With r²SCAN, we obtain for Ba4SbI2Cl3 (Cm) an atomic volume of 44.2 A^3/atom. With BEEF-vdW, we obtain for orthorhombic CHfTi₂ (Cmmm, no. 65) (constrained to the HfTi₂O lattice) a calculated bandgap of 0.00 eV.